Within r²SCAN, Ca2Zn5Al (Cmcm) is found to have a plasma frequency of 4.14 eV, a rms Fermi velocity of 5.12 ×10⁵ m/s, a resistivity times mean free path of 16.0 ×10⁻¹⁶ Ω m², a lowest plasma frequency of 3.25 eV, a highest plasma frequency of 4.80 eV and a resistivity times mean free path along best axis of 12.5 ×10⁻¹⁶ Ω m². orthorhombic intermetallic Ni5Ga (Cmmm) was studied in r²SCAN, where its plasma frequency equals 4.80 eV, its rms Fermi velocity equals 3.70 ×10⁵ m/s, its resistivity times mean free path equals 10.0 ×10⁻¹⁶ Ω m², its lowest plasma frequency equals 4.53 eV, its highest plasma frequency equals 5.11 eV and its resistivity times mean free path along best axis equals 9.10 ×10⁻¹⁶ Ω m². tetragonal CaCo2Ge2 (calcium cobalt germanide) (P4/nmm) was studied in r²SCAN, where its plasma frequency equals 2.92 eV, its rms Fermi velocity equals 2.86 ×10⁵ m/s, its resistivity times mean free path equals 18.3 ×10⁻¹⁶ Ω m², its lowest plasma frequency equals 1.87 eV, its highest plasma frequency equals 3.32 eV and its resistivity times mean free path along best axis equals 14.4 ×10⁻¹⁶ Ω m². orthorhombic intermetallic VRh2 (Pnma) was studied in r²SCAN, where its plasma frequency equals 2.96 eV, its rms Fermi velocity equals 2.38 ×10⁵ m/s, its resistivity times mean free path equals 14.5 ×10⁻¹⁶ Ω m², its lowest plasma frequency equals 2.71 eV, its highest plasma frequency equals 3.27 eV and its resistivity times mean free path along best axis equals 11.4 ×10⁻¹⁶ Ω m².